First-principles data

Task: estimate the MACE-MPA-0 (machine-learned potential) result for Zr$_{2}$AlRu$_{3}$ [P$\bar{3}$m1, trigonal].
Answer: transverse sound velocity v$_{t}$ of the polycrystalline aggregate 3.394 km/s and elastic-constant Debye temperature T$_{D}$ 444.9 K

Q: What does SevenNet-l3i5+D3(BJ) (machine-learned potential) give for Rb2TaNbO6 [I4mm]?
A: The transverse sound velocity v$_{t}$ of the polycrystalline aggregate is 2.366 km/s and the elastic-constant Debye temperature T$_{D}$ is 307.5 K.

Task: estimate the PET-OMat-S (machine-learned potential) result for HfZr3N4 [Pm-3m].
Answer: transverse sound velocity v$_{t}$ of the polycrystalline aggregate 3.862 km/s and elastic-constant Debye temperature T$_{D}$ 558.8 K

Q: What does Stillinger-Weber (force field) give for Cd4STeSe2 [Pm]?
A: The transverse sound velocity v$_{t}$ of the polycrystalline aggregate is 2.280 km/s and the elastic-constant Debye temperature T$_{D}$ is 247.4 K.

Task: estimate the MACE-MPA-0 (machine-learned potential) result for VW$_{2}$Si$_{3}$Ge$_{3}$ [Cm, monoclinic].
Answer: transverse sound velocity v$_{t}$ of the polycrystalline aggregate 3.849 km/s and elastic-constant Debye temperature T$_{D}$ 522.6 K

Task: estimate the GGA-PBEsol result for ordered Ga$_{0.8}$Al$_{0.2}$Sb [Imm2, orthorhombic].
Answer: transverse sound velocity v$_{t}$ of the polycrystalline aggregate 2.412 km/s and elastic-constant Debye temperature T$_{D}$ 260.5 K

Task: estimate the Stillinger-Weber (force field) result for Cd$_{6}$Zn$_{4}$S$_{6}$Te$_{3}$Se [P1, triclinic].
Answer: transverse sound velocity v$_{t}$ of the polycrystalline aggregate 2.465 km/s and elastic-constant Debye temperature T$_{D}$ 278.6 K

Task: estimate the MACE-MPA-0 (machine-learned potential) result for MgBe$_{3}$O$_{4}$ [Cm, monoclinic].
Answer: transverse sound velocity v$_{t}$ of the polycrystalline aggregate 5.377 km/s and elastic-constant Debye temperature T$_{D}$ 880.3 K

Q: What does PET-OMat-S (machine-learned potential) give for Co3Cu2AgSn2 [Pmm2]?
A: The transverse sound velocity v$_{t}$ of the polycrystalline aggregate is 2.084 km/s and the elastic-constant Debye temperature T$_{D}$ is 286.6 K.

Q: What does PET-OMat-S (machine-learned potential) give for YInZn$_{2}$Si$_{2}$N$_{6}$ [P1, triclinic]?
A: The transverse sound velocity v$_{t}$ of the polycrystalline aggregate is 3.789 km/s and the elastic-constant Debye temperature T$_{D}$ is 543.4 K.

Q: What does SevenNet-l3i5 (machine-learned potential) give for Na$_{4}$BaSrCd$_{2}$Sb$_{4}$ [Pm, monoclinic]?
A: The transverse sound velocity v$_{t}$ of the polycrystalline aggregate is 1.189 km/s and the elastic-constant Debye temperature T$_{D}$ is 127.3 K.

Q: What does GGA-PBEsol give for V$_{4}$Fe$_{4}$BiSb$_{3}$ [P$\bar{4}$3m, cubic]?
A: The transverse sound velocity v$_{t}$ of the polycrystalline aggregate is 2.503 km/s and the elastic-constant Debye temperature T$_{D}$ is 333.6 K.

Task: estimate the PET-OMAD-S (machine-learned potential) result for CuAu-ordered GaAs$_{0.5}$P$_{0.5}$ [P$\bar{4}$m2, tetragonal].
Answer: transverse sound velocity v$_{t}$ of the polycrystalline aggregate 2.937 km/s and elastic-constant Debye temperature T$_{D}$ 350.1 K

Task: estimate the MACE-MPA-0+D3(BJ) (machine-learned potential) result for Ag$_{4}$Zn$_{2}$Si$_{2}$S$_{5}$O$_{3}$ [P1, triclinic].
Answer: transverse sound velocity v$_{t}$ of the polycrystalline aggregate 1.783 km/s and elastic-constant Debye temperature T$_{D}$ 230.6 K

Q: What does PET-OMat-S (machine-learned potential) give for Hf$_{4}$TiCrC$_{2}$N$_{4}$ [Amm2, orthorhombic]?
A: The transverse sound velocity v$_{t}$ of the polycrystalline aggregate is 3.763 km/s and the elastic-constant Debye temperature T$_{D}$ is 552.7 K.

Q: What does PET-OMAD-S (machine-learned potential) give for ordered Al$_{0.25}$In$_{0.75}$As [P$\bar{4}$3m, cubic]?
A: The transverse sound velocity v$_{t}$ of the polycrystalline aggregate is 2.267 km/s and the elastic-constant Debye temperature T$_{D}$ is 251.8 K.

Task: estimate the PET-OMat-S (machine-learned potential) result for Ca$_{3}$SiGe$_{5}$ [R3, rhombohedral].
Answer: transverse sound velocity v$_{t}$ of the polycrystalline aggregate 2.889 km/s and elastic-constant Debye temperature T$_{D}$ 333.7 K

Task: estimate the MACE-MPA-0 (machine-learned potential) result for In$_{4}$AsPO$_{10}$ [P1, triclinic].
Answer: transverse sound velocity v$_{t}$ of the polycrystalline aggregate 2.764 km/s and elastic-constant Debye temperature T$_{D}$ 384.9 K

Task: estimate the PET-OMat-S (machine-learned potential) result for Ir$_{3}$Te$_{5}$Se [Cm, monoclinic].
Answer: transverse sound velocity v$_{t}$ of the polycrystalline aggregate 2.048 km/s and elastic-constant Debye temperature T$_{D}$ 236.1 K

Task: estimate the SevenNet-l3i5 (machine-learned potential) result for Ta$_{5}$NbFe$_{7}$ [R3m, rhombohedral].
Answer: transverse sound velocity v$_{t}$ of the polycrystalline aggregate 2.396 km/s and elastic-constant Debye temperature T$_{D}$ 332.2 K

Task: estimate the SevenNet-0 (machine-learned potential) result for Ta$_{3}$WMo$_{2}$ [Amm2, orthorhombic].
Answer: transverse sound velocity v$_{t}$ of the polycrystalline aggregate 1.526 km/s and elastic-constant Debye temperature T$_{D}$ 200.5 K

Q: What does rigid-ion Morse (force field) give for Ba$_{3}$ZrSn$_{2}$O$_{9}$ [P$\bar{3}$m1, trigonal]?
A: The transverse sound velocity v$_{t}$ of the polycrystalline aggregate is 3.718 km/s and the elastic-constant Debye temperature T$_{D}$ is 506.9 K.

Q: What does MACE-MPA-0 (machine-learned potential) give for LaYTaNbO$_{8}$ [C2, monoclinic]?
A: The transverse sound velocity v$_{t}$ of the polycrystalline aggregate is 2.950 km/s and the elastic-constant Debye temperature T$_{D}$ is 413.2 K.

Task: estimate the Stillinger-Weber (force field) result for Cd2Hg6SSeTe6 [Pm, No. 6].
Answer: transverse sound velocity v$_{t}$ of the polycrystalline aggregate 1.480 km/s and elastic-constant Debye temperature T$_{D}$ 156.2 K

Task: estimate the GGA-PBEsol result for Hg$_{2}$Zn$_{3}$S$_{4}$Se [Imm2, orthorhombic].
Answer: transverse sound velocity v$_{t}$ of the polycrystalline aggregate 1.999 km/s and elastic-constant Debye temperature T$_{D}$ 237.9 K

Q: What does GGA-PBEsol give for Ta$_{2}$CuAl [Pmmm, orthorhombic]?
A: The transverse sound velocity v$_{t}$ of the polycrystalline aggregate is 2.425 km/s and the elastic-constant Debye temperature T$_{D}$ is 325.3 K.

Task: estimate the SevenNet-0 (machine-learned potential) result for Na$_{2}$TaNbO$_{6}$ [R3, rhombohedral].
Answer: transverse sound velocity v$_{t}$ of the polycrystalline aggregate 3.038 km/s and elastic-constant Debye temperature T$_{D}$ 436.6 K

Task: estimate the PET-MAD-S 1.6 (machine-learned potential) result for CdMg$_{3}$SeTe$_{2}$S [Pmm2, orthorhombic].
Answer: transverse sound velocity v$_{t}$ of the polycrystalline aggregate 2.037 km/s and elastic-constant Debye temperature T$_{D}$ 220.9 K

Q: What does PET-OMat-S (machine-learned potential) give for MgZnCd$_{4}$Te$_{6}$ [Cm, monoclinic]?
A: The transverse sound velocity v$_{t}$ of the polycrystalline aggregate is 1.638 km/s and the elastic-constant Debye temperature T$_{D}$ is 167.4 K.

Q: What does GGA-PBE give for In$_{2}$AlGaO$_{6}$ [R3, rhombohedral]?
A: The transverse sound velocity v$_{t}$ of the polycrystalline aggregate is 3.494 km/s and the elastic-constant Debye temperature T$_{D}$ is 519.6 K.

Q: What does EAM (force field) give for Mg$_{3}$Cu$_{2}$Ag$_{3}$ [C222, orthorhombic] (remark: doubtful: it relaxed to a cell whose proportions differ from the given one's by over 8%)?
A: The transverse sound velocity v$_{t}$ of the polycrystalline aggregate is 1.919 km/s and the elastic-constant Debye temperature T$_{D}$ is 247.6 K.

Q: What does GFN1-xTB (tight binding) give for ordered Si$_{0.875}$Ge$_{0.125}$ [P$\bar{4}$3m, cubic]?
A: The transverse sound velocity v$_{t}$ of the polycrystalline aggregate is 4.229 km/s and the elastic-constant Debye temperature T$_{D}$ is 497.8 K.